DFT results

Within PBEsol on r2SCAN+rVV10 geometries, a vacancy of O at the 180° domain wall on (100) in polar orthorhombic (Pca21) ZrO2 (with the tetragonal pattern reversed and the polar layers in register, charge 0, defect at (0.25, 0.25, 0.25) of the non-polar parent's cell, 4-fold O site, one defect per 51 Å² of wall, wall moving with oxygen crossing the cation plane) (remark: not checked against measurements) is found to have a barrier for the wall to step through the defect (easier direction) of 0.061 eV, a barrier for the wall to step through the defect (harder direction) of 0.177 eV, a highest overall climb for the wall to pass the defect (easier direction) of 0.204 eV, a highest overall climb for the wall to pass the defect (harder direction) of 0.208 eV and a barrier for the same area of wall without the defect of 0.086 eV.